Computed values

1. monoclinic K2S2O7 in C2/c, No. 15: diffusion Monte Carlo on cohesion (with LDA's fixed nodes) cohesive energy by diffusion Monte Carlo 4.22 eV per atom
2. Ag6Ga5 in Cm, (112) surface: r²SCAN surface energy 0.6 J/m²
3. orthorhombic RbCu2I3 in Cmcm, No. 63: the RPA on the volume (on r2SCAN's orbitals) volume by the RPA 33.17 Å³ per atom
4. tetragonal BeGeP2 in I-42d, No. 122: AFQMC on cohesion (against r2SCAN) correction by AFQMC to the cohesive energy 0.06 eV per atom
5. orthorhombic ZrCoSi in Pnma, No. 62: r²SCAN lead of the best altermagnetic order over the best other -1.5 meV per magnetic atom
6. double perovskite Ba2InNbO6: r2SCAN+rVV10 formation energy -3.0 eV per atom
7. GdHg3 in P63/mmc, (11-20) surface: GGA-PBEsol work function 4.1 eV
8. monoclinic Na5GaGe2 in P21/m, No. 11: TASK calculated excess of the least direct gap over the band gap in TASK 0.17 eV